DFT results

Crystal, Space group, System, Method, Remark, Result
Mo₃Al, Pm3̄n, "vacancy-mediated migration of Co, substitutional on the Mo site, paired with V_Mo", DFT-r2SCAN, -, magnetic moment of Co (at the transition state) 0.96 μB; relaxation volume (at the transition state) -4.3 Å³; shortest Co-Mo distance (at the transition state) 2.33 Å; shortest Co-Al distance (at the transition state) 2.48 Å
RuSi, Pm-3m, Co on Ru's site, RPBE on r²SCAN geometries, a structure wasn't relaxed in its final electronic state, magnetic moment of Co 0 μB